When a V_Au^0 center in L21 AlAu2Mn (supercell size: 32 atoms) is calculated with DFT (PBE), the average displacement of first-nearest-neighbor atoms away from the defect site is -0.051 Å and the greatest distance moved by any host atom is 0.095 Å.

When a neutral Si vacancy (4-fold site) in γ-Si3N4 (Fd-3m) (28-atom cell) is calculated with DFT (PBE), the average displacement of first-nearest-neighbor atoms away from the defect site is 0.316 Å and the greatest distance moved by any host atom is 0.328 Å.

We ran r2SCAN+D3(BJ) on a S_Sn^0 center in trigonal SnHfS3Se (P3m1) (supercell size: 24 atoms) and found that its average displacement of first-nearest-neighbor atoms away from the defect site is -0.013 Å and its greatest distance moved by any host atom is 0.397 Å.

When a neutral Ge vacancy (site 2 of 6) in SnSiGe2 (P3m1) (36-atom cell) is calculated with DFT (PBEsol), the average displacement of first-nearest-neighbor atoms away from the defect site is -0.508 Å and the greatest distance moved by any host atom is 0.509 Å.

We ran DFT (PBEsol) on a neutral Se-on-Pb antisite in SnPbSe2 (P4/mmm) (32-atom cell) and found that its average displacement of first-nearest-neighbor atoms away from the defect site is -0.073 Å and its greatest distance moved by any host atom is 0.074 Å.

We ran DFT (PBEsol) on a Hg_Pb^0 center in hexagonal PbHgTi4C2 (P-6m2) (supercell size: 32 atoms) and found that its average displacement of first-nearest-neighbor atoms away from the defect site is -0.010 Å and its greatest distance moved by any host atom is 0.025 Å.

When a W_Ta^0 center (site 2 of 2) in monoclinic WTa2C3 (P21/m) (supercell size: 24 atoms) is calculated with DFT (PBEsol), the average displacement of first-nearest-neighbor atoms away from the defect site is -0.011 Å and the greatest distance moved by any host atom is 0.051 Å.

We ran DFT (PBEsol) on a Zn_Ge^0 center (site 1 of 2) in rhombohedral ZnMgGe2O6 (R3) (supercell size: 40 atoms) and found that its average displacement of first-nearest-neighbor atoms away from the defect site is 0.090 Å and its greatest distance moved by any host atom is 0.138 Å.

When a Ge_Sn^0 center in trigonal GeSiCSn (P3m1) (supercell size: 36 atoms) is calculated with DFT (PBEsol), the average displacement of first-nearest-neighbor atoms away from the defect site is -0.137 Å and the greatest distance moved by any host atom is 0.137 Å.

When a Se_Te^0 center (next to 2 Cd and 4 Mg) in orthorhombic Cd2Mg2SeTe3 (Pmmm) (supercell size: 32 atoms) is calculated with DFT (r2SCAN), the average displacement of first-nearest-neighbor atoms away from the defect site is -0.145 Å and the greatest distance moved by any host atom is 0.402 Å.

When a neutral Al-on-Zn antisite in ZnAl2O4 spinel (Fd-3m) (28-atom cell) is calculated with DFT (PBE), the average displacement of first-nearest-neighbor atoms away from the defect site is -0.137 Å and the greatest distance moved by any host atom is 0.142 Å.

When a V_In^0 center (site 2 of 4) in monoclinic ordered In0.8Ga0.2P (Cm) (supercell size: 30 atoms) is calculated with DFT (PBE), the average displacement of first-nearest-neighbor atoms away from the defect site is -0.220 Å and the greatest distance moved by any host atom is 0.227 Å.

When a Si_Cu^0 center in tetragonal CuZrSiAs (P4/nmm) (supercell size: 32 atoms) is calculated with DFT (PBE), the average displacement of first-nearest-neighbor atoms away from the defect site is 0.020 Å and the greatest distance moved by any host atom is 0.139 Å.

When a neutral Sc vacancy (site 2 of 2) in Sc3Al2N5 (R-3m) (40-atom cell) is calculated with DFT (PBEsol), the average displacement of first-nearest-neighbor atoms away from the defect site is 0.080 Å and the greatest distance moved by any host atom is 0.096 Å.

When a V_Se^0 center in gray selenium (Se) (supercell size: 27 atoms) is calculated with PBE+D3(BJ), the average displacement of first-nearest-neighbor atoms away from the defect site is -0.230 Å and the greatest distance moved by any host atom is 0.253 Å.

We ran DFT (PBE) on a Cu_Al^0 center in tetragonal Al2CuNi (P4/mmm) (supercell size: 32 atoms) and found that its average displacement of first-nearest-neighbor atoms away from the defect site is -0.006 Å and its greatest distance moved by any host atom is 0.108 Å.

When a V_Ge^0 center in tetragonal W3Ge2Si4 (I4/mmm) (supercell size: 36 atoms) is calculated with DFT (PBE), the average displacement of first-nearest-neighbor atoms away from the defect site is -0.064 Å and the greatest distance moved by any host atom is 0.183 Å.

We ran PBE+D3(BJ) on a neutral Se vacancy in Al2SeS (P-6m2) (32-atom cell) and found that its average displacement of first-nearest-neighbor atoms away from the defect site is -0.254 Å and its greatest distance moved by any host atom is 0.267 Å.

When a neutral N vacancy (next to 6 Zr) in ZrTiN2 (R-3m) (32-atom cell) is calculated with DFT (PBEsol), the average displacement of first-nearest-neighbor atoms away from the defect site is 0.041 Å and the greatest distance moved by any host atom is 0.041 Å.

We ran DFT (PBE) on a Hf_Nb^0 center in monoclinic NbTaHf2C4 (P2/m) (supercell size: 32 atoms) and found that its average displacement of first-nearest-neighbor atoms away from the defect site is 0.023 Å and its greatest distance moved by any host atom is 0.025 Å.

We ran DFT-LDA on an Al_In^0 center (site 1 of 2) in trigonal AlGa3In2Sb6 (P3m1) (supercell size: 36 atoms) and found that its average displacement of first-nearest-neighbor atoms away from the defect site is -0.109 Å and its greatest distance moved by any host atom is 0.116 Å.

We ran DFT (PBEsol) on a V_Sn^0 center in orthorhombic SrSnO3 (strontium stannate) (Imma) (supercell size: 30 atoms) and found that its average displacement of first-nearest-neighbor atoms away from the defect site is 0.064 Å and its greatest distance moved by any host atom is 0.293 Å.

When a V_O^0 center (next to 2 Ga and 1 In) in monoclinic AlGa2InO6 (Cm) (supercell size: 30 atoms) is calculated with DFT (PBEsol), the average displacement of first-nearest-neighbor atoms away from the defect site is -0.097 Å and the greatest distance moved by any host atom is 0.527 Å.

When a V_Ru^0 center in trigonal RuTiHfN3 (P3m1) (supercell size: 24 atoms) is calculated with DFT (PBEsol), the average displacement of first-nearest-neighbor atoms away from the defect site is 0.074 Å and the greatest distance moved by any host atom is 0.095 Å.